Task: estimate the r2SCAN+rVV10 result for the thallium silver iridium chloride Tl2AgIrCl6 (space group Fm-3m).
Answer: principal component of the electric field gradient at the thallium site 0.00 ×10²¹ V/m², principal component of the electric field gradient at the silver site 0.00 ×10²¹ V/m², principal component of the electric field gradient at the iridium site 0.00 ×10²¹ V/m², principal component of the electric field gradient at the chlorine site 20.8 ×10²¹ V/m², asymmetry parameter of the electric field gradient at Cl 0.00 and unsigned quadrupole coupling constant (QCC) of Cl 41.0 MHz

Q: What does r2SCAN+rVV10 give for the calcium aluminum bromide CaAl2Br8 (space group C2/m)?
A: The principal component of the electric field gradient at the calcium site is -1.13 ×10²¹ V/m², the asymmetry parameter of the electric field gradient at Ca is 0.47, the unsigned quadrupole coupling constant (QCC) of Ca is 1.12 MHz, the Ca NQR frequency ν_NQR (highest line) is 0.234 MHz, the principal component of the electric field gradient at the aluminum site is -1.35 ×10²¹ V/m² and the asymmetry parameter of the electric field gradient at Al is 0.27.

Task: estimate the r2SCAN meta-GGA result for the barium gold germanide Ba8Au2Ge (space group Cm).
Answer: principal component of the electric field gradient at the germanium site 3.37 ×10²¹ V/m², asymmetry parameter of the electric field gradient at Ge 0.09, unsigned quadrupole coupling constant (QCC) of Ge 16.0 MHz and Ge NQR frequency ν_NQR (highest line) 2.66 MHz

Q: What does r2SCAN+U give for Pb2CuPuO8 (space group C2/m)?
A: The principal component of the electric field gradient at the lead site is -19.0 ×10²¹ V/m², the asymmetry parameter of the electric field gradient at Pb is 0.93, the principal component of the electric field gradient at the copper site is -11.6 ×10²¹ V/m², the asymmetry parameter of the electric field gradient at Cu is 0.33, the unsigned quadrupole coupling constant (QCC) of Cu is 62.0 MHz and the Cu NQR frequency ν_NQR (highest line) is 31.6 MHz.

Q: What does r2SCAN+U give for Fe2(PO4)Cl (space group C2/c)?
A: The principal component of the electric field gradient at the phosphorus site is -1.76 ×10²¹ V/m², the asymmetry parameter of the electric field gradient at P is 0.64, the principal component of the electric field gradient at the chlorine site is 5.65 ×10²¹ V/m², the asymmetry parameter of the electric field gradient at Cl is 0.46, the unsigned quadrupole coupling constant (QCC) of Cl is 11.2 MHz and the Cl NQR frequency ν_NQR (highest line) is 5.77 MHz.

Task: estimate the r2SCAN meta-GGA result for the strontium platinum ruthenium oxide Sr2PtRuO6 (space group C2/m).
Answer: principal component of the electric field gradient at the strontium site -5.49 ×10²¹ V/m², asymmetry parameter of the electric field gradient at Sr 0.60, unsigned quadrupole coupling constant (QCC) of Sr 40.5 MHz, Sr NQR frequency ν_NQR (highest line) 6.54 MHz, principal component of the electric field gradient at the ruthenium site 9.35 ×10²¹ V/m² and asymmetry parameter of the electric field gradient at Ru 0.52

Task: estimate the r2SCAN meta-GGA result for La2Y2Ag intermetallic (space group I4/mmm).
Answer: principal component of the electric field gradient at the silver site -2.95 ×10²¹ V/m² and asymmetry parameter of the electric field gradient at Ag 0.00

Q: What does r2SCAN+rVV10 give for Rb4K2BiAs (space group P-6m2)?
A: The principal component of the electric field gradient at the bismuth site is 12.8 ×10²¹ V/m², the asymmetry parameter of the electric field gradient at Bi is 0.00, the unsigned quadrupole coupling constant (QCC) of Bi is 130 MHz, the Bi NQR frequency ν_NQR (highest line) is 21.7 MHz, the principal component of the electric field gradient at the arsenic site is -0.22 ×10²¹ V/m² and the asymmetry parameter of the electric field gradient at As is 0.00.